First-principles data

r²SCAN+rVV10 gives C9H10HoN3O9 (space group P-1, No. 2) a ⟨q_Bader⟩(Ho) of 2.32 e, a ⟨q_Bader⟩(C) of 0.68 e, a ⟨q_Bader⟩(O) of -1.28 e, a ⟨q_Bader⟩(N) of -0.53 e and a ⟨q_Bader⟩(H) of 0.47 e.
r2SCAN gives TiZn2F8 (space group C2/m, No. 12) a ⟨q_Bader⟩(Zn) of 1.55 e, a ⟨q_Bader⟩(Ti) of 2.56 e and a ⟨q_Bader⟩(F) of -0.71 e.
r2SCAN predicts that cadmium pyroantimonate (space group Imma, No. 74) has a ⟨q_Bader⟩(Cd) of 1.38 e, a ⟨q_Bader⟩(Sb) of 3.13 e and a ⟨q_Bader⟩(O) of -1.29 e.
r²SCAN+rVV10 predicts that C6H7IO3 (space group P21, No. 4) has a ⟨q_Bader⟩(C) of 0.29 e, a ⟨q_Bader⟩(H) of 0.23 e, a ⟨q_Bader⟩(O) of -1.20 e and a ⟨q_Bader⟩(I) of 0.23 e.